Simulation summary

Task: estimate the r2SCAN+rVV10 result for the reaction Si-CH3 + H2S → Si-SH + CH4 of one molecule with one Si-CH3 bond in amorphous SiC:H with a hydrogen content of 42 at.% (simulation cell Si₄₀C₄₄H₆₀) (at one 1.85 Å bond picked for a low transition state, with the attacked Si bonded to 4 C, and the leaving C to 3 H and 1 Si at angles of 105°, 111° and 116° to the bond) (remark: not checked against measurements; the glass is a bond-switching model).
Answer: relative energy ΔE of the reactant complex (free gas + empty glass = 0) 0.08 eV

Q: What does r2SCAN+rVV10 give for the reaction S-S + H2O → S-OH + H-S of one molecule with one S-S bond in GeS₂ (amorphous) (at one 2.06 Å bond picked as typical, with the attacked S bonded to 1 S and 1 Ge, and the leaving S to 1 S and 1 Ge at an angle of 102° to the bond) (remark: not checked against measurements; a learned potential made the glass)?
A: The relative energy ΔE of the reactant complex (free gas + empty glass = 0) is -0.35 eV.

Q: What does PBE0-D3(BJ) on r2SCAN+rVV10 geometries give for the reaction Si-N + H2S → Si-SH + H-N of one molecule with one Si-N bond in amorphous SiOCN with 11 at.% H (Si₄₀O₄₀N₁₈C₁₀H₁₄ model) (at one 1.74 Å bond picked for a low transition state, with the attacked Si bonded to 1 O, 1 N and 2 C, and the leaving N to 1 H and 2 Si at angles of 113° and 121° to the bond) (remark: not checked against measurements; the glass is a bond-switching model)?
A: The relative energy ΔE of the reactant complex (free gas + empty glass = 0) is -0.47 eV.

Task: estimate the r2SCAN on r2SCAN+rVV10 geometries result for the reaction Si-Si + H2S → Si-SH + H-Si of one molecule with one Si-Si bond in hydrogenated amorphous silicon, with 10% H (modelled as H12Si108) (at one 2.45 Å bond picked for a low product, with the attacked Si bonded to 1 H and 3 Si, and the leaving Si to 4 Si at angles of 109°, 119° and 122° to the bond) (remark: not checked against measurements; a learned potential made the glass; some cells of the glass have a lower form).
Answer: relative energy ΔE of the reactant complex (free gas + empty glass = 0) -0.12 eV

Q: What does rev-vdW-DF2 on r2SCAN+rVV10 geometries give for the reaction Ge-Se + H2O → Ge-OH + H-Se of one molecule with one Ge-Se bond in GeSe (amorphous) (at one 2.37 Å bond picked as typical, with the attacked Ge bonded to 2 Se and 2 Ge, and the leaving Se to 2 Ge at an angle of 107° to the bond) (remark: not checked against measurements; a learned potential made the glass; other bonds change too)?
A: The relative energy ΔE of the reactant complex (free gas + empty glass = 0) is 0.53 eV.

Q: What does r2SCAN on r2SCAN+rVV10 geometries give for the reaction Zn-O + H2 → Zn-H + H-O of one molecule with one Zn-O bond in amorphous Zn2SiO4 (at one 3.36 Å bond picked for a low transition state, with the attacked Zn bonded to 3 O, and the leaving O to 1 Si and 2 Zn at angles of 65°, 113° and 139° to the bond) (remark: not checked against measurements; a learned potential made the glass; other bonds change too; the search is unsure in glasses with a metal; counted from a lower form of the glass)?
A: The relative energy ΔE of the reactant complex (free gas + empty glass = 0) is -0.16 eV.

Task: estimate the r2SCAN on r2SCAN+rVV10 geometries result for the reaction Al-O + H2 → Al-H + H-O of one molecule with one Al-O bond in Al₂SiO₅ (amorphous) (at one 1.76 Å bond picked as typical, with the attacked Al bonded to 4 O, and the leaving O to 3 Al at angles of 114° and 128° to the bond) (remark: not checked against measurements; a learned potential made the glass; the search is unsure in glasses with a metal).
Answer: relative energy ΔE of the reactant complex (free gas + empty glass = 0) 0.09 eV

Q: What does r2SCAN+rVV10 give for the reaction Nb-O + H2S → Nb-SH + H-O of one molecule with one Nb-O bond in Nb₂O₅ (amorphous) (at one 2.01 Å bond picked as typical, with the attacked Nb bonded to 5 O, and the leaving O to 2 Nb at an angle of 141° to the bond) (remark: not checked against measurements; a learned potential made the glass; other bonds change too; the search is unsure in glasses with a metal)?
A: The relative energy ΔE of the reactant complex (free gas + empty glass = 0) is -0.06 eV.

Q: What does r2SCAN+rVV10 give for the reaction B-O + HCl → B-Cl + H-O of one molecule with one B-O bond in BSG dielectric containing four boron atoms per 15 silicon atoms (represented by Si₃₀B₈O₇₂) (at one 1.37 Å bond picked as typical, with the attacked B bonded to 3 O, and the leaving O to 1 B and 1 Si at an angle of 131° to the bond) (remark: not checked against measurements; the glass is a bond-switching model)?
A: The relative energy ΔE of the reactant complex (free gas + empty glass = 0) is -0.21 eV.

Q: What does rev-vdW-DF2 on r2SCAN+rVV10 geometries give for the reaction Ti-O + NH3 → Ti-NH2 + H-O of one molecule with one Ti-O bond in TiSi₂O₆ (amorphous) (at one 1.79 Å bond picked as typical, with the attacked Ti bonded to 5 O, and the leaving O to 2 Ti at an angle of 120° to the bond) (remark: not checked against measurements; a learned potential made the glass; other bonds change too; the search is unsure in glasses with a metal)?
A: The relative energy ΔE of the reactant complex (free gas + empty glass = 0) is -0.48 eV.

Q: What does PBE0-D3(BJ) on r2SCAN+rVV10 geometries give for the reaction Si-O + HBr → Si-Br + H-O of one molecule with one Si-O bond in amorphous SiOC (9 at.% C, no H, modeled as Si₄₂C₁₀O₆₄) (at one 1.67 Å bond picked for a low product, with the attacked Si bonded to 4 O, and the leaving O to 2 Si at an angle of 133° to the bond) (remark: not checked against measurements; the glass is a bond-switching model)?
A: The relative energy ΔE of the reactant complex (free gas + empty glass = 0) is -0.56 eV.

Q: What does PBE0-D3(BJ) on r2SCAN+rVV10 geometries give for the reaction Si-CH3 + HBr → Si-Br + CH4 of one molecule with one Si-CH3 bond in OSG (SiCOH) with one methyl group per three Si atoms (modeled as Si₃₀C₁₀O₅₅H₃₀) (at one 1.83 Å bond picked as typical, with the attacked Si bonded to 3 O and 1 C, and the leaving C to 3 H and 1 Si at angles of 109°, 111° and 112° to the bond) (remark: not checked against measurements; the glass is a bond-switching model)?
A: The relative energy ΔE of the reactant complex (free gas + empty glass = 0) is -0.22 eV.

Q: What does r2SCAN on r2SCAN+rVV10 geometries give for the reaction Sr-O + NH3 → Sr-NH2 + H-O of one molecule with one Sr-O bond in SrTiO₃ (amorphous) (at one 2.61 Å bond picked for a low product, with the attacked Sr bonded to 8 O, and the leaving O to 1 Ti and 3 Sr at angles of 87°, 104° and 159° to the bond) (remark: not checked against measurements; a learned potential made the glass; other bonds change too; the search is unsure in glasses with a metal)?
A: The relative energy ΔE of the reactant complex (free gas + empty glass = 0) is 0.47 eV.

Task: estimate the rev-vdW-DF2 on r2SCAN+rVV10 geometries result for the reaction Si-O + HBr → Si-Br + H-O of one molecule with one Si-O bond in regular-density glassy SiO₂ (structure created by bond switching) (at one 1.64 Å bond picked for a low transition state, with the attacked Si bonded to 4 O, and the leaving O to 2 Si at an angle of 113° to the bond) (remark: not checked against measurements; the glass is a bond-switching model).
Answer: relative energy ΔE of the reactant complex (free gas + empty glass = 0) -0.17 eV

Q: What does PBE0-D3(BJ) on r2SCAN+rVV10 geometries give for the reaction Si-O + NH3 → Si-NH2 + H-O of one molecule with one Si-O bond in Y₂Si₂O₇ (amorphous) (at one 1.64 Å bond picked as typical, with the attacked Si bonded to 4 O, and the leaving O to 2 Si and 1 Y at angles of 101° and 121° to the bond) (remark: not checked against measurements; a learned potential made the glass; other bonds change too; the search is unsure in glasses with a metal; includes a lasting rearrangement of the glass)?
A: The relative energy ΔE of the reactant complex (free gas + empty glass = 0) is 2.00 eV.

Task: estimate the PBE0-D3(BJ) on r2SCAN+rVV10 geometries result for the reaction B-O + CH3OH → B-OCH3 + H-O of one molecule with one B-O bond in BPSG (Si₂₈B₆P₄O₇₅ model, Si:B:P = 14:3:2) (at one 1.36 Å bond picked as typical, with the attacked B bonded to 3 O, and the leaving O to 1 B and 1 Si at an angle of 124° to the bond) (remark: not checked against measurements; the glass is a bond-switching model).
Answer: relative energy ΔE of the reactant complex (free gas + empty glass = 0) -0.59 eV

Q: What does rev-vdW-DF2 on r2SCAN+rVV10 geometries give for the reaction Si-O + HBr → Si-Br + H-O of one molecule with one Si-O bond in Hf₂Si₂O₅N₂ (amorphous) (at one 1.6 Å bond picked for a low transition state and for a low product, with the attacked Si bonded to 3 O and 1 N, and the leaving O to 1 Si and 1 Hf at an angle of 137° to the bond) (remark: not checked against measurements; a learned potential made the glass; other bonds change too; the search is unsure in glasses with a metal)?
A: The relative energy ΔE of the reactant complex (free gas + empty glass = 0) is 0.54 eV.